First-principles data

- reaction Co(iPr-dad)* → Co(CH3CH(CH3)NCHCNCH(CH3)CH3)* + H* on Si-terminated CoSi2(111), iPr-dad: 1,4-diisopropyl-1,4-diazabutadiene: optB88-vdW//rev-vdW-DF2 (remark: this method puts whole depositions too far uphill) ΔE of reaction with adsorbates at infinite separation -0.11 eV